First-principles data

Task: estimate the r2SCAN+rVV10 result for Y3InTe6 in Cmc21.
Answer: average Bader volume of Y 16.9 Å3, average Bader volume of In 24.2 Å3 and average Bader volume of Te 42.4 Å3

Q: What does r2SCAN meta-GGA give for Mg4Ag2ZnGa2 in P-1?
A: The average Bader volume of Mg is 6.9 Å3, the average Bader volume of Ag is 27.2 Å3, the average Bader volume of Zn is 22.7 Å3 and the average Bader volume of Ga is 30.8 Å3.

Q: What does r2SCAN meta-GGA give for La4PtSn8 in Pmm2?
A: The average Bader volume of La is 24.2 Å3, the average Bader volume of Pt is 26.2 Å3 and the average Bader volume of Sn is 31.2 Å3.

Q: What does r2SCAN+rVV10 give for C24H34O14 in P-1?
A: The average Bader volume of C is 7.9 Å3, the average Bader volume of H is 4.6 Å3 and the average Bader volume of O is 17.8 Å3.

Task: estimate the r2SCAN meta-GGA result for CrV4S8 in P63/mmc.
Answer: average Bader volume of Cr 9.7 Å3, average Bader volume of V 9.2 Å3 and average Bader volume of S 20.8 Å3

Task: estimate the r2SCAN meta-GGA result for ZnGa2S4 in P-42m.
Answer: average Bader volume of Zn 13.1 Å3, average Bader volume of Ga 12.5 Å3 and average Bader volume of S 26.8 Å3

Task: estimate the r2SCAN meta-GGA result for double perovskite Ba2TmRuO6.
Answer: average Bader volume of Ba 22.1 Å3, average Bader volume of Tm 11.6 Å3, average Bader volume of Ru 9.6 Å3 and average Bader volume of O 12.9 Å3

Task: estimate the r2SCAN meta-GGA result for Cu2CdSiSe2S2 in C2.
Answer: average Bader volume of Cu 14.5 Å3, average Bader volume of Cd 20.2 Å3, average Bader volume of Si 7.6 Å3, average Bader volume of Se 28.9 Å3 and average Bader volume of S 25.3 Å3

Q: What does r2SCAN meta-GGA give for ScCuAu2 in Pmmn?
A: The average Bader volume of Sc is 10.1 Å3, the average Bader volume of Cu is 13.5 Å3 and the average Bader volume of Au is 21.5 Å3.

Task: estimate the r2SCAN+rVV10 result for C14H12CuN2O8S2 in P-1.
Answer: average Bader volume of N 12.9 Å3, average Bader volume of H 4.7 Å3, average Bader volume of Cu 9.8 Å3, average Bader volume of C 10.0 Å3, average Bader volume of O 16.6 Å3 and average Bader volume of S 5.7 Å3

Task: estimate the r2SCAN+rVV10 result for BaSbBr in P21/m.
Answer: average Bader volume of Ba 27.4 Å3, average Bader volume of Sb 36.9 Å3 and average Bader volume of Br 37.2 Å3

Task: estimate the r2SCAN+rVV10 result for Cs3SbO3 in P213.
Answer: average Bader volume of Cs 35.1 Å3, average Bader volume of Sb 28.5 Å3 and average Bader volume of O 17.7 Å3

Q: What does r2SCAN meta-GGA give for cubic Laves phase HfCr2?
A: The average Bader volume of Hf is 15.5 Å3 and the average Bader volume of Cr is 15.8 Å3.

Task: estimate the r2SCAN meta-GGA result for Lu3ScO6 in R-3.
Answer: average Bader volume of Lu 12.3 Å3, average Bader volume of Sc 8.3 Å3 and average Bader volume of O 14.7 Å3

Q: What does r2SCAN meta-GGA give for Li7P3S11 in P-1?
A: The average Bader volume of Li is 3.9 Å3, the average Bader volume of P is 10.4 Å3 and the average Bader volume of S is 33.4 Å3.

Q: What does r2SCAN+rVV10 give for Cs2Rb3Br3F2 in I4/mmm?
A: The average Bader volume of Cs is 34.9 Å3, the average Bader volume of Rb is 31.6 Å3, the average Bader volume of Br is 53.7 Å3 and the average Bader volume of F is 16.9 Å3.

Q: What does r2SCAN meta-GGA give for Nb9O21(PO4) in C2?
A: The average Bader volume of Nb is 9.3 Å3, the average Bader volume of P is 2.7 Å3 and the average Bader volume of O is 14.9 Å3.

Q: What does r2SCAN+rVV10 give for Cs4UNp3Se8 in R-3m?
A: The average Bader volume of Cs is 37.9 Å3, the average Bader volume of U is 22.9 Å3, the average Bader volume of Np is 22.7 Å3 and the average Bader volume of Se is 37.4 Å3.

Task: estimate the r2SCAN meta-GGA result for V6IrSn in Pm-3.
Answer: average Bader volume of V 11.5 Å3, average Bader volume of Ir 23.1 Å3 and average Bader volume of Sn 21.4 Å3

Task: estimate the r2SCAN meta-GGA result for Sc5Ru4Au in P4/mmm.
Answer: average Bader volume of Sc 10.2 Å3, average Bader volume of Ru 23.0 Å3 and average Bader volume of Au 25.4 Å3

Task: estimate the r2SCAN meta-GGA result for Zr3Fe4Ge4 in Immm.
Answer: average Bader volume of Zr 14.5 Å3, average Bader volume of Fe 13.2 Å3 and average Bader volume of Ge 19.1 Å3

Q: What does r2SCAN meta-GGA give for Li2BiInSe4 in P2/m?
A: The average Bader volume of Li is 4.1 Å3, the average Bader volume of Bi is 22.5 Å3, the average Bader volume of In is 17.0 Å3 and the average Bader volume of Se is 34.1 Å3.

Task: estimate the r2SCAN meta-GGA result for ZrPdAl2 in Cmcm.
Answer: average Bader volume of Zr 15.7 Å3, average Bader volume of Pd 28.5 Å3 and average Bader volume of Al 12.0 Å3

Task: estimate the r2SCAN+rVV10 result for CeAg3I8 in R-3m.
Answer: average Bader volume of Ag 20.1 Å3, average Bader volume of Ce 20.3 Å3 and average Bader volume of I 43.2 Å3

Q: What does r2SCAN+rVV10 give for KAuBrCl2 in C2/m?
A: The average Bader volume of K is 21.6 Å3, the average Bader volume of Au is 23.5 Å3, the average Bader volume of Br is 36.5 Å3 and the average Bader volume of Cl is 29.0 Å3.

Task: estimate the r2SCAN meta-GGA result for Fe2Pd6Ag in C2/m.
Answer: average Bader volume of Fe 10.7 Å3, average Bader volume of Pd 16.0 Å3 and average Bader volume of Ag 15.3 Å3

Task: estimate the r2SCAN+rVV10 result for Cd3(CO3)(SeO3)(OH)2 in Pnma.
Answer: average Bader volume of Cd 14.3 Å3, average Bader volume of H 2.8 Å3, average Bader volume of C 2.8 Å3, average Bader volume of Se 14.4 Å3 and average Bader volume of O 13.7 Å3

Q: What does r2SCAN meta-GGA give for ScNiIn2 in Cmcm?
A: The average Bader volume of Sc is 12.7 Å3, the average Bader volume of Ni is 17.6 Å3 and the average Bader volume of In is 22.8 Å3.

Task: estimate the r2SCAN meta-GGA result for La12Ru3In2 in I4/mmm.
Answer: average Bader volume of La 29.9 Å3, average Bader volume of Ru 29.1 Å3 and average Bader volume of In 45.6 Å3

Q: What does r2SCAN+rVV10 give for Ba6BiSb2Br3 in C2/m?
A: The average Bader volume of Ba is 31.4 Å3, the average Bader volume of Bi is 60.7 Å3, the average Bader volume of Sb is 58.9 Å3 and the average Bader volume of Br is 44.9 Å3.

Task: estimate the r2SCAN meta-GGA result for Li2MnPuSe4 in P2/m.
Answer: average Bader volume of Li 4.0 Å3, average Bader volume of Mn 12.7 Å3, average Bader volume of Pu 19.7 Å3 and average Bader volume of Se 33.5 Å3

Task: estimate the r2SCAN+rVV10 result for Cs2PdBr3F in Amm2.
Answer: average Bader volume of Cs 36.3 Å3, average Bader volume of Pd 23.5 Å3, average Bader volume of Br 38.0 Å3 and average Bader volume of F 15.9 Å3